Relaxed structures from a DFT study of Be on Si's site at the Si core of the Lomer edge dislocation in SiC (F-43m)

They can include metastable forms and reference structures, such as a clean host or a free molecule. Learned potentials proposed many of the starting structures, and made any amorphous part.

The defect in the dipole's cell (BeC280Si279), relaxed in r2SCAN:
560
Lattice="15.3561 -15.482 -1.5404 15.3562 15.482 1.5401 0 0 12.3218" pbc="T T T"
Si 15.302 -13.826 0
C 13.906 -12.655 0.001
C 16.953 -12.731 0
Si 18.828 -9.454 -0.002
Si 15.745 -9.399 0.001
Si 12.735 -9.318 0.001
Si 9.727 -9.205 0.001
C 20.436 -8.37 -0.003
C 14.274 -8.264 0
C 17.313 -8.311 0
C 8.187 -8.19 0.001
C 11.268 -8.203 0.001
Si 6.646 -5.154 0
Si 9.723 -5.151 0
Si 12.731 -5.064 0
Si 15.732 -4.99 0
Si 18.822 -4.956 0
Si 21.966 -4.889 0
Si 25.119 -4.886 0.001
C 8.183 -4.167 -0.001
C 5.171 -4.056 0.001
C 11.193 -4.048 -0.001
C 14.165 -3.905 0
C 17.218 -3.865 0
C 20.34 -3.797 0
C 26.743 -3.795 0.001
C 23.541 -3.699 0.001
Si 6.994 -1.004 -0.013
Si 9.319 -1.003 -0.007
Si 4.148 -0.694 0.016
Si 12.206 -0.671 0.001
Si 1.105 -0.591 0.002
Si 15.259 -0.584 0.001
Si 18.36 -0.519 0.001
Si 28.719 -0.521 0.001
Si 21.55 -0.368 0.001
Si 25.53 -0.369 0.001
C 15.057 -14.91 1.541
Si 14.069 -11.566 1.541
Si 17.118 -11.638 1.54
C 18.755 -10.569 1.54
C 15.659 -10.493 1.541
C 12.673 -10.373 1.541
Si 8.187 -7.177 1.541
Si 11.27 -7.181 1.541
Si 14.285 -7.194 1.541
Si 17.325 -7.197 1.54
Si 20.437 -7.217 1.539
Si 23.543 -7.218 1.541
C 6.64 -6.17 1.541
C 9.732 -6.168 1.54
C 12.775 -6.113 1.54
C 15.788 -6.084 1.54
C 18.869 -6.084 1.54
C 21.988 -6.045 1.54
Si 8.183 -3.159 1.536
Si 5.244 -3.013 1.541
Si 11.118 -3.001 1.537
Si 14.042 -2.819 1.541
Si 17.099 -2.762 1.541
Si 20.257 -2.672 1.541
Si 26.825 -2.671 1.541
Si 23.54 -2.543 1.541
C 6.763 -2.04 1.535
C 9.596 -2.028 1.531
C 12.449 -1.754 1.541
C 15.47 -1.672 1.541
C 18.563 -1.615 1.541
C 28.518 -1.616 1.542
C 21.771 -1.484 1.541
C 25.31 -1.484 1.541
Si 6.171 1.395 1.502
Si 10.152 1.442 1.536
Si 3.029 1.584 1.536
Si 13.339 1.598 1.54
Si 16.425 1.66 1.54
Si 19.442 1.757 1.541
Si 27.641 1.755 1.541
Si 22.254 2.084 1.541
Si 24.83 2.083 1.541
C 8.219 2.4 1.527
C 4.75 2.643 1.541
C 11.613 2.658 1.54
C 14.774 2.758 1.541
C 17.821 2.83 1.541
C 20.703 3.048 1.541
C 26.382 3.048 1.541
C 23.543 3.321 1.541
Si 6.627 5.92 1.533
Si 12.915 6.044 1.544
Si 15.99 6.087 1.542
Si 18.997 6.165 1.541
Si 22.003 6.277 1.541
C 8.191 7.1 1.54
C 11.312 7.137 1.547
C 14.425 7.181 1.543
C 17.459 7.22 1.542
C 20.463 7.278 1.541
Si 18.992 10.412 1.542
Si 12.908 10.532 1.542
Si 15.994 10.49 1.542
C 14.509 11.618 1.542
C 17.556 11.571 1.543
C 3.901 -1.776 1.551
Si 9.773 5.957 1.551
Si 15.307 -13.825 3.081
C 13.91 -12.655 3.081
C 16.961 -12.731 3.081
Si 18.826 -9.451 3.081
Si 15.744 -9.399 3.081
Si 12.734 -9.317 3.082
Si 9.727 -9.204 3.082
C 20.432 -8.366 3.081
C 14.273 -8.264 3.081
C 17.312 -8.31 3.08
C 8.187 -8.19 3.081
C 11.267 -8.203 3.081
Si 6.649 -5.153 3.08
Si 9.724 -5.151 3.08
Si 12.732 -5.064 3.08
Si 15.732 -4.99 3.081
Si 18.823 -4.956 3.081
Si 21.965 -4.889 3.081
Si 25.118 -4.886 3.081
C 8.185 -4.165 3.079
C 5.174 -4.056 3.082
C 11.194 -4.048 3.078
C 14.165 -3.905 3.081
C 17.218 -3.865 3.081
C 20.34 -3.797 3.081
C 26.743 -3.795 3.081
C 23.541 -3.699 3.081
Si 7.03 -1.036 3.078
Si 9.333 -1.028 3.079
Si 4.168 -0.685 3.081
Si 12.2 -0.673 3.08
Si 1.116 -0.589 3.081
Si 15.254 -0.584 3.081
Si 18.358 -0.519 3.081
Si 28.725 -0.52 3.081
Si 21.55 -0.368 3.081
Si 25.532 -0.369 3.081
C 5.884 0.375 3.083
C 10.483 0.382 3.08
C 2.786 0.508 3.081
C 13.583 0.515 3.081
C 16.669 0.574 3.081
C 19.763 0.671 3.081
C 27.32 0.67 3.081
C 22.724 1.067 3.081
C 24.36 1.066 3.081
Si 8.193 3.563 3.075
Si 4.902 3.748 3.078
Si 11.476 3.762 3.081
Si 14.614 3.85 3.081
Si 17.661 3.918 3.081
Si 20.61 4.1 3.081
Si 26.475 4.1 3.082
Si 23.543 4.287 3.081
C 6.596 4.766 3.078
C 9.786 4.781 3.081
C 12.979 4.923 3.082
C 16.072 4.994 3.081
C 19.057 5.109 3.081
C 22.014 5.271 3.081
C 25.072 5.271 3.082
Si 11.301 8.279 3.084
Si 14.408 8.29 3.083
Si 17.444 8.287 3.082
Si 20.459 8.3 3.081
C 9.741 9.44 3.082
C 12.865 9.408 3.083
C 15.942 9.399 3.083
C 18.952 9.365 3.082
Si 14.626 12.719 3.082
Si 17.676 12.65 3.086
C 16.251 13.805 3.083
C 15.057 -14.91 4.621
Si 14.069 -11.566 4.621
Si 17.118 -11.638 4.621
C 18.755 -10.569 4.621
C 15.659 -10.492 4.621
C 12.673 -10.373 4.621
Si 8.187 -7.176 4.622
Si 11.27 -7.18 4.622
Si 14.284 -7.193 4.621
Si 17.325 -7.197 4.621
Si 20.437 -7.217 4.623
Si 23.543 -7.218 4.621
C 6.641 -6.169 4.622
C 9.732 -6.167 4.622
C 12.775 -6.112 4.621
C 15.787 -6.084 4.621
C 18.869 -6.084 4.622
C 21.988 -6.045 4.621
Si 8.186 -3.164 4.622
Si 5.247 -3.015 4.622
Si 11.122 -3.006 4.621
Si 14.041 -2.819 4.621
Si 17.098 -2.762 4.621
Si 20.257 -2.672 4.621
Si 26.826 -2.671 4.621
Si 23.541 -2.543 4.621
C 6.766 -2.044 4.622
C 9.601 -2.038 4.622
C 3.92 -1.762 4.621
C 12.448 -1.754 4.621
C 15.468 -1.672 4.621
C 18.562 -1.615 4.621
C 28.521 -1.615 4.621
C 21.771 -1.484 4.621
C 25.311 -1.484 4.621
Si 6.228 1.427 4.621
Si 10.145 1.437 4.622
Si 3.042 1.59 4.621
Si 13.333 1.598 4.621
Si 16.421 1.661 4.621
Si 19.44 1.757 4.621
Si 27.644 1.756 4.622
Si 22.254 2.084 4.621
Si 24.83 2.083 4.622
C 8.195 2.402 4.621
C 4.771 2.647 4.621
C 11.603 2.656 4.621
C 14.769 2.757 4.621
C 17.819 2.829 4.621
C 20.702 3.048 4.621
C 26.383 3.047 4.622
C 23.543 3.321 4.622
Si 6.623 5.929 4.621
Si 9.757 5.939 4.621
Si 12.907 6.039 4.621
Si 15.987 6.086 4.621
Si 18.996 6.165 4.621
Si 22.003 6.278 4.622
C 8.187 7.1 4.621
C 11.302 7.127 4.621
C 14.42 7.177 4.621
C 17.457 7.219 4.622
C 20.462 7.278 4.622
Si 18.993 10.411 4.622
Si 12.909 10.533 4.622
Si 15.994 10.49 4.623
C 14.511 11.619 4.622
C 17.557 11.569 4.625
Si 15.302 -13.826 6.163
C 13.906 -12.655 6.161
C 16.953 -12.731 6.161
Si 18.828 -9.453 6.163
Si 15.745 -9.398 6.16
Si 12.734 -9.317 6.161
Si 9.727 -9.204 6.162
C 20.436 -8.369 6.164
C 14.273 -8.263 6.161
C 17.312 -8.31 6.161
C 8.187 -8.19 6.162
C 11.268 -8.203 6.162
Si 6.649 -5.153 6.163
Si 9.724 -5.151 6.164
Si 12.732 -5.064 6.163
Si 15.732 -4.99 6.161
Si 18.822 -4.956 6.162
Si 21.966 -4.889 6.162
Si 25.119 -4.886 6.161
C 8.185 -4.165 6.165
C 5.174 -4.056 6.162
C 11.194 -4.048 6.164
C 14.165 -3.905 6.161
C 17.217 -3.865 6.161
C 20.34 -3.797 6.161
C 26.744 -3.795 6.161
C 23.541 -3.699 6.161
Si 7.03 -1.036 6.166
Si 9.333 -1.027 6.165
Si 4.168 -0.685 6.162
Si 12.2 -0.673 6.162
Si 1.116 -0.589 6.162
Si 15.254 -0.584 6.161
Si 18.358 -0.519 6.161
Si 28.725 -0.52 6.162
Si 21.55 -0.368 6.161
Si 25.532 -0.369 6.162
C 5.883 0.375 6.16
C 10.483 0.382 6.163
C 2.785 0.508 6.161
C 13.583 0.515 6.161
C 16.669 0.574 6.161
C 19.763 0.671 6.161
C 27.32 0.67 6.162
C 22.724 1.067 6.161
C 24.36 1.066 6.162
Si 8.192 3.563 6.168
Si 4.902 3.748 6.164
Si 11.476 3.762 6.162
Si 14.614 3.85 6.162
Si 17.661 3.918 6.161
Si 20.61 4.1 6.161
Si 26.475 4.1 6.162
Si 23.543 4.287 6.162
C 6.596 4.766 6.165
C 9.786 4.781 6.162
C 12.979 4.922 6.161
C 16.072 4.993 6.161
C 19.057 5.109 6.162
C 22.014 5.271 6.162
C 25.072 5.271 6.162
Si 11.301 8.279 6.158
Si 14.407 8.289 6.16
Si 17.445 8.287 6.161
Si 20.46 8.3 6.162
C 9.741 9.44 6.161
C 12.865 9.407 6.16
C 15.941 9.397 6.161
C 18.953 9.365 6.162
Si 14.629 12.72 6.162
Si 17.683 12.655 6.162
C 16.258 13.808 6.162
C 15.042 -14.914 7.701
Si 14.066 -11.567 7.702
Si 17.116 -11.639 7.702
C 18.755 -10.57 7.7
C 15.656 -10.491 7.701
C 12.672 -10.373 7.702
Si 8.187 -7.177 7.703
Si 11.27 -7.181 7.702
Si 14.285 -7.194 7.702
Si 17.325 -7.198 7.701
Si 20.438 -7.218 7.703
Si 23.546 -7.218 7.702
C 6.64 -6.17 7.703
C 9.732 -6.168 7.703
C 12.775 -6.113 7.702
C 15.788 -6.084 7.701
C 18.869 -6.084 7.702
C 21.989 -6.046 7.702
Si 8.183 -3.158 7.709
Si 5.245 -3.012 7.704
Si 11.118 -3.001 7.706
Si 14.042 -2.819 7.701
Si 17.099 -2.762 7.701
Si 20.257 -2.672 7.701
Si 26.825 -2.672 7.701
Si 23.541 -2.543 7.701
C 6.763 -2.04 7.709
C 9.596 -2.028 7.713
C 3.901 -1.776 7.691
C 12.449 -1.754 7.702
C 15.47 -1.672 7.701
C 18.563 -1.615 7.701
C 28.518 -1.616 7.701
C 21.772 -1.484 7.701
C 25.31 -1.485 7.702
Si 6.17 1.395 7.741
Si 10.152 1.442 7.707
Si 3.028 1.584 7.706
Si 13.339 1.598 7.703
Si 16.425 1.66 7.702
Si 19.442 1.757 7.702
Si 27.641 1.755 7.702
Si 22.254 2.084 7.701
Si 24.83 2.083 7.702
C 8.219 2.4 7.715
C 4.75 2.644 7.7
C 11.613 2.658 7.702
C 14.774 2.758 7.702
C 17.821 2.83 7.702
C 20.703 3.048 7.702
C 26.382 3.048 7.702
C 23.543 3.321 7.702
Si 6.627 5.92 7.709
Si 9.773 5.957 7.692
Si 12.915 6.044 7.699
Si 15.99 6.087 7.701
Si 18.997 6.165 7.702
Si 22.003 6.278 7.702
C 8.191 7.1 7.702
C 11.312 7.137 7.696
C 14.425 7.18 7.7
C 17.459 7.22 7.701
C 20.463 7.279 7.702
Si 18.993 10.411 7.702
Si 12.909 10.531 7.7
Si 15.994 10.489 7.7
C 14.511 11.618 7.701
C 17.557 11.569 7.699
Si 15.288 -13.829 9.242
C 13.895 -12.654 9.242
C 16.918 -12.732 9.241
Si 18.829 -9.457 9.241
Si 15.745 -9.399 9.242
Si 12.734 -9.318 9.242
Si 9.727 -9.205 9.242
C 20.438 -8.371 9.242
C 14.274 -8.264 9.242
C 17.313 -8.311 9.241
C 8.187 -8.19 9.242
C 11.268 -8.203 9.242
Si 6.646 -5.154 9.244
Si 9.723 -5.151 9.244
Si 12.731 -5.064 9.243
Si 15.732 -4.99 9.242
Si 18.822 -4.956 9.242
Si 21.966 -4.889 9.242
Si 25.119 -4.886 9.242
C 8.183 -4.167 9.245
C 5.171 -4.056 9.243
C 11.193 -4.048 9.244
C 14.165 -3.905 9.242
C 17.218 -3.865 9.241
C 20.341 -3.797 9.242
C 26.743 -3.796 9.242
C 23.542 -3.699 9.242
Si 4.147 -0.693 9.228
Si 12.206 -0.671 9.241
Si 1.104 -0.591 9.241
Si 15.259 -0.584 9.241
Si 18.36 -0.519 9.242
Si 28.719 -0.521 9.242
Si 21.551 -0.368 9.242
Si 25.53 -0.369 9.242
C 5.774 0.334 9.226
C 10.506 0.385 9.246
C 2.75 0.497 9.24
C 13.595 0.514 9.242
C 16.676 0.573 9.242
C 19.766 0.67 9.242
C 27.314 0.669 9.242
C 22.724 1.067 9.242
C 24.358 1.066 9.242
Si 8.264 3.596 9.221
Si 11.509 3.769 9.239
Si 14.628 3.852 9.242
Si 17.667 3.918 9.242
Si 20.613 4.101 9.242
Si 26.474 4.1 9.242
Si 23.543 4.287 9.242
C 9.829 4.816 9.229
C 12.998 4.931 9.239
C 16.081 4.996 9.241
C 19.06 5.11 9.242
C 22.016 5.272 9.242
C 25.072 5.272 9.242
Si 11.303 8.28 9.24
Si 14.41 8.29 9.241
Si 17.445 8.288 9.242
Si 20.46 8.3 9.242
C 9.744 9.441 9.241
C 12.867 9.407 9.241
C 15.943 9.399 9.241
C 18.953 9.366 9.242
Si 14.626 12.718 9.241
Si 17.676 12.65 9.237
C 16.25 13.804 9.24
Si 6.995 -1.003 9.259
Si 9.319 -1.003 9.251
Si 4.894 3.707 9.264
C 6.613 4.745 9.254
C 15.043 -14.913 10.783
Si 14.066 -11.567 10.782
Si 17.116 -11.64 10.781
C 18.756 -10.571 10.782
C 15.656 -10.492 10.782
C 12.672 -10.373 10.783
Si 8.186 -7.177 10.783
Si 11.27 -7.181 10.783
Si 14.285 -7.194 10.782
Si 17.325 -7.198 10.782
Si 20.438 -7.218 10.78
Si 23.546 -7.218 10.782
C 6.639 -6.171 10.783
C 9.732 -6.169 10.783
C 12.775 -6.113 10.782
C 15.788 -6.084 10.782
C 18.87 -6.084 10.781
C 21.989 -6.046 10.782
Si 8.18 -3.158 10.783
Si 5.238 -3.011 10.783
Si 11.116 -2.999 10.782
Si 14.041 -2.819 10.782
Si 17.099 -2.762 10.782
Si 20.257 -2.672 10.782
Si 26.824 -2.672 10.782
Si 23.54 -2.543 10.782
C 6.757 -2.042 10.783
C 9.592 -2.028 10.783
C 3.9 -1.768 10.782
C 12.449 -1.754 10.782
C 15.47 -1.672 10.782
C 18.563 -1.615 10.782
C 28.516 -1.617 10.782
C 21.772 -1.484 10.782
C 25.309 -1.485 10.782
Be 5.678 1.171 10.785
Si 10.262 1.472 10.782
Si 3.002 1.587 10.782
Si 13.373 1.603 10.782
Si 16.437 1.661 10.782
Si 19.446 1.757 10.782
Si 27.636 1.753 10.782
Si 22.255 2.084 10.782
Si 24.829 2.083 10.782
C 4.652 2.631 10.781
C 8.673 2.61 10.782
C 11.699 2.669 10.782
C 14.801 2.759 10.782
C 17.831 2.83 10.782
C 20.706 3.049 10.782
C 26.379 3.049 10.782
C 23.543 3.322 10.782
Si 6.633 5.92 10.782
Si 9.777 5.957 10.782
Si 12.919 6.044 10.782
Si 15.993 6.087 10.782
Si 18.998 6.165 10.782
Si 22.004 6.278 10.782
C 8.195 7.101 10.782
C 11.315 7.136 10.782
C 14.428 7.181 10.782
C 17.46 7.22 10.782
C 20.464 7.278 10.782
Si 18.992 10.412 10.782
Si 12.909 10.531 10.782
Si 15.994 10.49 10.782
C 14.509 11.618 10.782
C 17.556 11.571 10.781
C 5.775 0.334 12.337
C 10.506 0.385 12.319
C 2.751 0.497 12.324
C 13.595 0.514 12.322
C 16.676 0.574 12.322
C 19.766 0.67 12.322
C 27.314 0.669 12.323
C 22.724 1.067 12.322
C 24.359 1.066 12.323
Si 8.264 3.596 12.343
Si 4.896 3.706 12.3
Si 11.509 3.77 12.325
Si 14.628 3.852 12.323
Si 17.667 3.918 12.322
Si 20.612 4.101 12.322
Si 26.474 4.099 12.323
Si 23.543 4.287 12.323
C 6.614 4.745 12.31
C 9.829 4.816 12.336
C 12.998 4.932 12.325
C 16.081 4.996 12.323
C 19.06 5.11 12.323
C 22.015 5.272 12.323
C 25.072 5.272 12.323
Si 11.303 8.28 12.325
Si 14.41 8.29 12.324
Si 17.445 8.288 12.323
Si 20.459 8.3 12.323
C 9.743 9.441 12.323
C 12.866 9.408 12.324
C 15.943 9.399 12.323
C 18.952 9.366 12.323
Si 14.625 12.718 12.323
Si 17.677 12.654 12.323
C 16.247 13.804 12.323
